Simulation summary

scalar-relativistic r²SCAN run on free pair of neutral aluminum and gallium atoms, putative electronic ground state finished: energy of the HOMO with the atoms 1.1 Å apart = -5.44 eV, energy of the HOMO with the atoms 1.2 Å apart = -5.48 eV, energy of the HOMO with the atoms 1.3 Å apart = -5.53 eV, energy of the HOMO with the atoms 1.4 Å apart = -5.58 eV, energy of the HOMO with the atoms 1.5 Å apart = -5.66 eV, energy of the HOMO with the atoms 1.6 Å apart = -5.60 eV
scalar-relativistic r²SCAN run on free pair of neutral magnesium and aluminum atoms, putative electronic ground state finished: energy of the HOMO with the atoms 2.4 Å apart = -3.81 eV, energy of the HOMO with the atoms 2.6 Å apart = -3.63 eV